hexagonal La2O3, Zr_{La}-V_{O} complex, charge +3, on the O site with 4 La at 2.37 to 2.45 Å
functional: r2SCAN
remark: such values missed their lab check, which had only other elements
initial-state ΔBE(La 3d) vs. defect-free crystal (single atom at r = 3.1 Å from defect center): 0.27 eV
La 3d core-electron binding energy shift ΔCEBE referenced to defect-free bulk (initial-state model, mean of 2 atoms at a distance of 3.2 Å from the defect centre): 0.23 eV
La 3d core-electron binding energy shift ΔCEBE referenced to defect-free bulk (initial-state model, mean of 2 atoms at a distance of 4.0 Å from the defect centre): 0.48 eV
La 3d core-electron binding energy shift ΔCEBE referenced to defect-free bulk (initial-state model, mean of 3 atoms at a distance of 4.7 Å from the defect centre): 0.08 eV

rhombohedral perovskite LaAlO3, Zn_{Al} center, charge -1
functional: r2SCAN
remark: such values missed their lab check, which had only other elements
La 3d core-electron binding energy shift ΔCEBE referenced to defect-free bulk (initial-state model, mean of 2 atoms at a distance of 3.2 Å from the defect centre): -0.07 eV
La 3d core-electron binding energy shift ΔCEBE referenced to defect-free bulk (initial-state model, mean of 6 atoms at a distance of 3.3 Å from the defect centre): -0.13 eV
Al 2p core-electron binding energy shift ΔCEBE referenced to defect-free bulk (initial-state model, mean of 2 atoms at a distance of 3.8 Å from the defect centre): -0.25 eV